Computed values

* LiBe2GaSe4 (space group Pc): r²SCAN+rVV10 compression modulus 61 GPa
* NiNa2O2 (space group Cmc21): r²SCAN+U shear modulus of elasticity 32 GPa, Young modulus 84 GPa
* Hg3Na (space group P63/mmc), spin-orbit: if heavy: Eliashberg theory (on r²SCAN's linear response, with PBEsol's spin-orbit correction) Tc (isotropic Migdal–Eliashberg) 2.0 K, Tc (anisotropic Eliashberg, r2SCAN, any SOC correction included) 2.0 K, electron-phonon coupling constant λ 0.88, ω_log (r2SCAN, with any SOC correction) 3.8 meV, Sommerfeld coefficient γ (r2SCAN, SOC-corrected where applicable) 5.21 mJ/(mol K²), clean-limit λL (r2SCAN, SOC-corrected where applicable) 51 nm
* GaHf (space group P4/mmm): r2SCAN shear modulus of elasticity 64 GPa, Young modulus 163 GPa